Calculated properties

r2SCAN meta-GGA predicts that a (100)-oriented C15 YbIr2 surface (top layer Yb, then 2 Ir) has a work function of 3.14 eV.
r2SCAN meta-GGA predicts that a randomly substituted solid solution of Ti0.5Sn0.5S2 (Fd-3m) has an atomic volume of 21.9 Å^3/atom.
r²SCAN with HSE06 band edges predicts that a Zr vacancy (V_Zr) in Zr3O3N2 (Cmcm) (site 4c at 0 0.19 0.25) has a no-phonon line energy for electron trapping by the defect in charge state +1 of 2.16 eV, a lattice reorganization energy λ (e⁻ capture, initial q = +1) of 1.09 eV, an average phonon energy for electron capture in charge state +1 of 74 meV, a S (Huang–Rhys, lower bound) for e⁻ capture at q = +1 of 14.8, a classical nonradiative multiphonon (NMP) barrier for electron capture in charge state +1 of 0.26 eV and an emission peak energy for radiative electron capture in charge state +1 of 1.07 eV.
r²SCAN with HSE06 band edges predicts that a substitutional Nb impurity at the Ti site (Nb_Ti) in sodium neodymium titanium oxide (NaNdTiO4) (P4/nmm) (remark: The perfect crystal gains by a distortion that a defect or a carrier set off in another calculation, so it is probably unstable at 0 K, and these numbers are for the undistorted form) has an unpaired electron count at charge +1 of 0.00 and an unpaired electron count at charge 0 of 1.